Computed values

Compound, Space group, Method, Result
LaAsO4, I41/amd, r2SCAN, distance to the next valence band 0.00 eV
orthorhombic Cd3BO7P, Pna2_1, r2SCAN, field gradient Vzz (B) 2.71 ×10²¹ V/m²; field gradient's asymmetry (B) 0.03; quadrupole coupling size (B) 2.66 MHz; highest NQR line (B) 1.33 MHz; field gradient Vzz (P) 0.51 ×10²¹ V/m²; field gradient's asymmetry (P) 0.44